Formula, Symmetry, Case, Functional, Remark, Result
Hf2IrNb, P4/mmm, -, r2SCAN, -, Vzz at the Hf nucleus 3.15 ×10²¹ V/m²; magnitude of the Hf quadrupole coupling constant 257 MHz; highest-frequency Hf NQR line 55.1 MHz
tetragonal erbium pyrogermanate, -, Ge self-interstitial, r2SCAN with HSE06 band edges, further charges may be stable, classical electron capture barrier ΔEb (initial charge +4) 0.27 eV
FeNiPdPt, I-4m2, -, r2SCAN + SOC, -, Fe orbital moment for magnetization along the c axis 0.077 μB; Pd orbital moment for magnetization along the c axis 0.003 μB; Pt orbital moment for magnetization along the c axis 0.127 μB; orbital moment μL of Fe for spins parallel to the a axis 0.079 μB; orbital moment μL of Ni for spins parallel to the a axis 0.053 μB
single-layer BiOI on a Sc(0001) electrode, -, -, r2SCAN+rVV10 with HSE06 band edges, "this method failed a lab check: a barrier's change between two contacts, against spectra", ΦBn -0.842 eV
hexagonal GaInO3, -, -, r2SCAN, -, elastic compliance sum S11 + S12 at 0 K 3.15 1/TPa; s13(0 K) -1.49 1/TPa; s33(0 K) 4.87 1/TPa
BaLaMnSnO6, Cm, -, r2SCAN + SOC, -, manganese orbital moment m_orb for the [−0.16 0 1] spin direction -0.003 μB
a-Al0.9Ta0.1O1.16N0.29/single-layer WS2 insulator-semiconductor interface, -, -, r2SCAN, a learned potential made the glass; this method failed its lab check, gate dielectric density 3.851 g/cm³; ion-clamped dielectric constant of the insulator 3.274
AgLa7Mn8O23, Pm, -, r2SCAN+U, -, electronic density of states at the Fermi level N(EF) 0.094 per eV per atom
double perovskite DyNbO6Sr2, -, missing Dy atom, r2SCAN with HSE06 band edges, -, "N_unpaired (excluding 4f, q = 0) 1; N_unpaired (excluding 4f, q = -1) 0.00"
monolayer PbI2 stacked on monolayer BiClTe, -, -, r2SCAN+rVV10, -, interface dipole energy -0.045 eV
wolframite-type scandium tantalate, P2/c, "Mg-for-Sc substitution, optimal growth conditions for forming the defect", r2SCAN with HSE06 band edges, further charges may be stable, "formation energy (charge +3, Fermi level at VBM) -0.17 eV"
As4AuLa2Ni3, P-4m2, 197Au Mössbauer spectrum, r2SCAN, -, Mössbauer quadrupole splitting of gold -0.05 mm/s; Vzz at the Au nucleus -0.44 ×10²¹ V/m²; quadrupole asymmetry parameter for gold 0.00